ZrBi (Pm-3m) | r2SCAN+rVV10 | mass density 10.42 g/cm³ | signed distance to the hull of all other phases (positive above) 195 meV/atom | E$_{coh}$ 4.58 eV atom⁻¹ | electronic density of states at the Fermi level N(E$_{F}$) 1.05 per eV per atom
Y2CoTe6 (Amm2) | r2SCAN+rVV10 | mass density 6.72 g/cm³ | signed distance to the hull of all other phases (positive above) 179 meV/atom | E$_{coh}$ 4.02 eV atom⁻¹ | electronic density of states at the Fermi level N(E$_{F}$) 0.29 per eV per atom
AgAl4 (P-3m1) | GGA-PBEsol | mass density 4.39 g/cm³ | electronic density of states at the Fermi level N(E$_{F}$) 0.37 per eV per atom
cubic WSr$_{3}$O$_{4}$F$_{4}$ (P-43m) | r²SCAN | mass density 5.14 g/cm³ | signed distance to the hull of all other phases (positive above) 32 meV/atom | E$_{coh}$ 5.89 eV atom⁻¹
orthorhombic Rh$_{4}$SrNaB$_{4}$ (F222) | r²SCAN | mass density 6.46 g/cm³ | signed distance to the hull of all other phases (positive above) -2 meV/atom | E$_{coh}$ 5.43 eV atom⁻¹ | electronic density of states at the Fermi level N(E$_{F}$) 0.21 per eV per atom
orthorhombic SnNaAsTe (Pca2$_{1}$) | r²SCAN | mass density 4.39 g/cm³ | E$_{coh}$ 2.85 eV atom⁻¹
trigonal Ga$_{2}$BaH$_{2}$ (P-3m1) | r2SCAN+D3 | mass density 5.40 g/cm³ | signed distance to the hull of all other phases (positive above) -94 meV/atom | electronic density of states at the Fermi level N(E$_{F}$) 0.04 per eV per atom
HfZr2Au (P42/mmc) | r²SCAN | mass density 11.22 g/cm³ | signed distance to the hull of all other phases (positive above) 17 meV/atom | E$_{coh}$ 5.64 eV atom⁻¹ | electronic density of states at the Fermi level N(E$_{F}$) 0.95 per eV per atom
NiSbAs (Cc) | r²SCAN | mass density 6.92 g/cm³ | signed distance to the hull of all other phases (positive above) 142 meV/atom | E$_{coh}$ 3.45 eV atom⁻¹
tetragonal PbTl$_{4}$Mg$_{4}$Na (P4/m) | r²SCAN | mass density 7.74 g/cm³ | signed distance to the hull of all other phases (positive above) 30 meV/atom | E$_{coh}$ 1.99 eV atom⁻¹ | electronic density of states at the Fermi level N(E$_{F}$) 0.36 per eV per atom
CdSc2Se4 (Fd-3m) | r²SCAN | mass density 4.80 g/cm³ | signed distance to the hull of all other phases (positive above) -4 meV/atom | E$_{coh}$ 4.38 eV atom⁻¹
monoclinic TaBa$_{2}$N$_{3}$ (C2/c) | r²SCAN | mass density 6.79 g/cm³ | signed distance to the hull of all other phases (positive above) -256 meV/atom | E$_{coh}$ 5.72 eV atom⁻¹
Y8Ru4N3 (P4/mmm) | r2SCAN+rVV10 | mass density 7.05 g/cm³ | E$_{coh}$ 6.04 eV atom⁻¹ | electronic density of states at the Fermi level N(E$_{F}$) 0.43 per eV per atom
cubic NiCoMnZr (F-43m) | r²SCAN | mass density 7.54 g/cm³ | E$_{coh}$ 4.89 eV atom⁻¹ | electronic density of states at the Fermi level N(E$_{F}$) 0.49 per eV per atom
LiCa2AlC2 (Ibam) | r2SCAN+rVV10 | mass density 2.80 g/cm³ | E$_{coh}$ 4.23 eV atom⁻¹
Li2HgO2 (I4/mmm) | r2SCAN+D4 | mass density 5.93 g/cm³